First-principles data

compound	space group	system	theory	volume [Å³ per atom]
Re4As6S3	R3m, rhombohedral	+2% axial strain in the [11-20] direction	MACE-MPA-0 (machine-learned potential)	19.6